gaseous CF3OCHF2, name: difluoromethyl trifluoromethyl ether by ωB97X-D3(BJ) -> shortest C-F bond length 1.321 Å, longest C-F bond length 1.338 Å, C-H bond length 1.093 Å, shortest C-O bond length 1.360 Å, longest C-O bond length 1.393 Å